Simulation summary

* Rh (Fm-3m, no. 225), kink in the close-packed type-B ledge, whose riser is a triangular microfacet, on the (111) surface, unreconstructed, from the vicinal (17 19 9) surface with kinks 12.0 Å apart and terraces 7.7 Å wide, mean over the Rh atoms with 7 neighbours within 3.20 Å: PBEsol outward displacement from the bulk position normal to the vicinal surface -0.13 Å, average change from bulk in the lengths of bonds to neighboring atoms -2.0 %, occupied d-band center relative to the Fermi level -2.36 eV